Sr$_{2}$LaRh (space group #8), neutral native Rh interstitial, 36 atoms/cell by DFT-r2SCAN -> largest displacement of a host atom 0.123 Å
ordered Sn$_{6}$Ge$_{0.5}$Si$_{0.5}$O$_{8}$ (space group #156), neutral native Sn interstitial, 30 atoms/cell by DFT-r2SCAN -> largest displacement of a host atom 0.066 Å
Ti2V2C3N (space group R-3m), neutral N interstitial, 32-atom cell by DFT-r2SCAN -> largest displacement of a host atom 0.270 Å
LaTa$_{4}$O$_{12}$ (space group #229), neutral H interstitial defect, 34 atoms/cell by DFT-r2SCAN -> largest displacement of a host atom 0.123 Å
In$_{4}$Ga$_{3}$Te$_{6}$Se (space group #2), neutral native In interstitial, 28 atoms/cell by DFT-r2SCAN -> largest displacement of a host atom 3.137 Å
Sr$_{2}$Cu$_{4}$GeAs$_{3}$ (space group #115), neutral N interstitial defect, 30 atoms/cell by DFT-r2SCAN -> largest displacement of a host atom 0.328 Å
Sr$_{2}$RuRhO$_{6}$ (space group #148), neutral H interstitial defect, 30 atoms/cell by DFT-r2SCAN -> largest displacement of a host atom 0.383 Å
RbC3O3 (space group C2/m), neutral C vacancy (site 2 of 2), 28-atom cell by DFT-HSE06 -> largest displacement of a host atom 1.212 Å
Cs$_{2}$AgAs (space group #63), neutral native Cs interstitial, 32 atoms/cell by DFT-r2SCAN -> largest displacement of a host atom 1.626 Å
Co$_{7}$Pd (space group #187), neutral H interstitial defect, 24 atoms/cell by DFT-PBEsol -> largest displacement of a host atom 0.061 Å
In4Al4As3Sb5 (space group Cm), neutral Cu interstitial, 32-atom cell by DFT-r2SCAN -> largest displacement of a host atom 0.129 Å
ScAlGe (space group #129), neutral native Sc interstitial, 24 atoms/cell by DFT-r2SCAN -> largest displacement of a host atom 0.293 Å
Hf$_{2}$SnS$_{5}$Te (space group #156), neutral native Te interstitial, 36 atoms/cell by r²SCAN+D3(BJ) -> largest displacement of a host atom 1.305 Å
AgPbSeF (space group #129), neutral H interstitial defect, 32 atoms/cell by DFT-r2SCAN -> largest displacement of a host atom 0.519 Å
ordered Sn$_{0.5}$Si$_{3}$Ge$_{1.5}$C$_{2}$ (space group #8), neutral vacancy on the C sublattice (site 1 of 4), 42 atoms/cell by DFT-r2SCAN -> largest displacement of a host atom 1.555 Å
CaSnN2 (space group I-42d), neutral Ca(i) defect, calculated in a cell of 32 atoms by DFT-r2SCAN -> largest displacement of a host atom 1.272 Å
KCuTe (space group P-6m2), neutral K interstitial, 24-atom cell by DFT-r2SCAN -> largest displacement of a host atom 0.478 Å
Ca$_{2}$Ag$_{5}$Zn$_{2}$ (space group #123), neutral native Ca interstitial, 36 atoms/cell by DFT-r2SCAN -> largest displacement of a host atom 2.925 Å
CsK$_{2}$InCl$_{6}$ (space group #146), neutral native In interstitial, 40 atoms/cell by DFT-HSE06 -> largest displacement of a host atom 4.374 Å
LiScTl$_{2}$F$_{6}$ (space group #225), neutral native Tl interstitial, 40 atoms/cell by DFT-r2SCAN -> largest displacement of a host atom 2.284 Å
ZrBr2I2 (space group P-1), neutral Zr vacancy, 30-atom cell by r²SCAN+D3(BJ) -> largest displacement of a host atom 2.296 Å
Sc$_{6}$IrO$_{12}$ (space group #148), neutral native Ir interstitial, 38 atoms/cell by DFT-r2SCAN -> largest displacement of a host atom 0.357 Å
SrAg9Zn3 (space group C2/m), neutral O interstitial, 26-atom cell by DFT-r2SCAN -> largest displacement of a host atom 0.260 Å
Tl$_{3}$OAt (space group #194), neutral H interstitial defect, 30 atoms/cell by DFT-r2SCAN -> largest displacement of a host atom 0.120 Å